r²SCAN+U predicts that cubic Rb2KCrF6 (rubidium potassium chromium fluoride) [Fm-3m] has a formation energy from the elements of -3.1 eV/atom. r2SCAN predicts that tetragonal ScFeCoB2 (scandium iron cobalt boride) [I-4m2] has a Fermi-level density of states of 0.38 per eV per atom. HSE06 predicts that CeZr2N4 [R-3m] has a computed energy band gap of 2.2 eV. r²SCAN+rVV10 predicts that orthorhombic Ag2PdBr4 (silver palladium bromide) [Cmce] has an average Bader volume of Ag of 20.0 Å3, an average Bader volume of Pd of 18.6 Å3 and an average Bader volume of Br of 30.3 Å3. r²SCAN+rVV10 predicts that Sr4Bi2O [I4/mmm] has an average electron effective mass of 0.26 m₀. HSE06 predicts that orthorhombic BaPb3S4 (barium lead sulfide) [Cmmm] has a computed direct gap Eg^dir of 1.36 eV, a computed band gap with SOC of 0.67 eV and a computed minimum direct band gap with spin-orbit coupling of 0.67 eV. r2SCAN predicts that cubic Tb-Cd compound TbCd [Pm-3m] has a wavelength of the reflectance dip of 400 nm and a reflectance at the dip of 43 %. r2SCAN gives hexagonal Ho5Zr3Ni16As12 (holmium zirconium nickel arsenide) [P-62m] a Zr-site Vzz of -4.20 ×10²¹ V/m², an asymmetry parameter η of the Zr EFG tensor of 0.45, a size of the Zr NMR quadrupolar coupling CQ of 17.9 MHz and a max. NQR freq. (Zr) of 5.17 MHz.